r²SCAN run on amorphous indium-gallium oxide (1:1 In:Ga), Ga atom (neighbours O at 1.84, 1.88, 1.91 and 1.93 Å; nearest metal Ga at 2.95 Å; 2.35 Å from the defect) at an O vacancy (charge +2; the missing O was bonded to 1 In and 2 Ga; nearest metals Ga at 2.3 Å, Ga at 2.3 Å, Ga at 2.6 Å, Ga at 2.8 Å and In at 3.1 Å) (remark: not checked against measurements; a learned potential made the glass; without the cell's charged background, about 0.2 eV higher per unit of positive charge; with the core hole its sign may differ) finished: Ga 1s XPS binding energy shift (initial-state approximation) referenced to the mean of all Ga sites in the defect-free film = 0.56 eV, initial-state chemical shift of the Ga 1s XPS binding energy from the same atom's defect-free value = 0.38 eV
r²SCAN run on amorphous Ga2O3, Ga atom (bonded to 5 O; 3.08 Å from the defect) at interstitial H (charge -1; as H on metal; nearest metals Ga at 1.5 Å, Ga at 3.0 Å, Ga at 3.1 Å, Ga at 3.1 Å and Ga at 3.2 Å) (remark: not checked against measurements; a learned potential made the glass; usually not the lowest form at this charge; without the cell's charged background, about 0.2 eV higher per unit of positive charge; with the core hole its sign may differ) finished: Ga 1s XPS binding energy shift (initial-state approximation) referenced to the mean of all Ga sites in the defect-free film = -0.19 eV, initial-state chemical shift of the Ga 1s XPS binding energy from the same atom's defect-free value = -0.16 eV
r²SCAN run on amorphous InGaZnO4 of low density (5.24 g/cm³), Ga atom (bonded to 4 O; 3.91 Å from the defect) at an O vacancy holding one H (charge -1; as H on metal; the missing O was bonded to 2 In, 1 Ga and 1 Zn; nearest metals Zn at 1.8 Å, Ga at 1.9 Å, In at 2.0 Å, In at 2.6 Å and In at 3.8 Å) (remark: not checked against measurements; a learned potential made the glass; it may ionize in a larger cell; metals trap two of the electrons, and in HSE06 such forms are almost never as stable as charge +1; without the cell's charged background, about 0.2 eV higher per unit of positive charge; with the core hole its sign may differ) finished: Ga 1s XPS binding energy shift (initial-state approximation) referenced to the mean of all Ga sites in the defect-free film = -0.02 eV, initial-state chemical shift of the Ga 1s XPS binding energy from the same atom's defect-free value = -0.01 eV
r²SCAN run on amorphous In-Ga-Zn oxide (In:Ga:Zn = 1:4:1), Ga atom (bonded to 4 O; 3.36 Å from the defect) at interstitial H (charge -1; as H on metal; nearest metals Ga at 1.6 Å, Ga at 2.5 Å, In at 2.7 Å, Ga at 2.9 Å and Ga at 3.4 Å) (remark: not checked against measurements; a learned potential made the glass; usually not the lowest form at this charge; without the cell's charged background, about 0.2 eV higher per unit of positive charge; with the core hole its sign may differ) finished: Ga 1s XPS binding energy shift (initial-state approximation) referenced to the mean of all Ga sites in the defect-free film = 0.06 eV, initial-state chemical shift of the Ga 1s XPS binding energy from the same atom's defect-free value = 0.06 eV
r²SCAN run on amorphous In-Ga-Zn oxide (In:Ga:Zn = 1:3:2), Ga atom (bonded to 4 O; 3.56 Å from the defect) at an O vacancy holding two H (charge +2; as one H on metal and a hydroxyl; the missing O was bonded to 1 In, 1 Ga and 2 Zn; nearest metals Ga at 1.7 Å, Zn at 2.1 Å, Zn at 2.3 Å, In at 2.8 Å and Ga at 3.5 Å) (remark: not checked against measurements; a learned potential made the glass; without the cell's charged background, about 0.2 eV higher per unit of positive charge; with the core hole its sign may differ) finished: Ga 1s XPS binding energy shift (initial-state approximation) referenced to the mean of all Ga sites in the defect-free film = 0.32 eV, initial-state chemical shift of the Ga 1s XPS binding energy from the same atom's defect-free value = -0.04 eV
r²SCAN run on amorphous Ga-Zn oxide (Ga:Zn = 1:2), Ga atom (neighbours O at 1.84, 1.87 and 1.93 Å; H at 1.55 Å; nearest metal Zn at 3.15 Å; 1.55 Å from the defect) at an O vacancy holding one H (charge -1; as H on metal; the missing O was bonded to 2 Ga and 2 Zn; nearest metals Ga at 1.8 Å, Zn at 2.6 Å, Zn at 2.8 Å, Zn at 3.3 Å and Zn at 3.4 Å) (remark: not checked against measurements; a learned potential made the glass; metals trap two of the electrons, and in HSE06 such forms are almost never as stable as charge +1; includes a lasting rearrangement of the glass; without the cell's charged background, about 0.2 eV higher per unit of positive charge; with the core hole its sign may differ) finished: Ga 1s XPS binding energy shift (initial-state approximation) referenced to the mean of all Ga sites in the defect-free film = 0.15 eV, initial-state chemical shift of the Ga 1s XPS binding energy from the same atom's defect-free value = -0.43 eV
r²SCAN run on a-InGaZnO (In:Ga:Zn = 3:1:1), Ga atom (bonded to 4 O; 3.45 Å from the defect) at interstitial H (charge +1; as a hydroxyl; nearest metals In at 2.4 Å, In at 2.5 Å, In at 2.6 Å, Ga at 3.1 Å and In at 3.1 Å) (remark: not checked against measurements; a learned potential made the glass; without the cell's charged background, about 0.2 eV higher per unit of positive charge; with the core hole its sign may differ) finished: Ga 1s XPS binding energy shift (initial-state approximation) referenced to the mean of all Ga sites in the defect-free film = -0.18 eV, initial-state chemical shift of the Ga 1s XPS binding energy from the same atom's defect-free value = 0.04 eV